CdGeN2 [Pna21] by r2SCAN -> effective hole mass m$_{h}$* along the direction of largest mass 3.78 m0, VB1–VB2 splitting at the VBM 0.00 eV, minimum VB1–VB2 splitting over states near the VBM 0.00 eV, magnitude of the exchange splitting of the valence band edge 0.00 eV